DFT results

Crystal & Symmetry & System & Theory & Calculated E_gap [eV] & experiment \\
\hline
LaIrCoO6 & P312 & at a pressure of 4 GPa & BLYP & 0.00 & - \\
SnGe2SeTe2 & Cm & under uniaxial strain of -0.75% in the [010] direction & HSE06@PBE & 0.54 & - \\
tetradymite-type Bi2Te2Se & R-3m & -0.75% uniaxial strain along [1-100] & DFT (LDA) & 0.00 & Bi2Te2Se (R-3m): band gap 0.3 eV (n-type) \\
VC (vanadium carbide) & P63/mmc & hexagonal wurtzite as starting point & DFT-PBEsol & 0.00 & VC (NaCl type, Fm-3m): band gap 0 eV (a metal, no gap) \\
CIN & Pmmn & - & HISS & 5.44 & - \\
MgSO & Imm2 & - & DFT-HSE06 & 2.06 & - \\
Ti2Se3Te & P-6m2 & on the lattice of Mo2Se3Te & rev-vdW-DF2 & 0.00 & - \\
RbBiH6 & Pmmm & at a pressure of 2.5 GPa & r2SCAN+D3(BJ) & 0.00 & - \\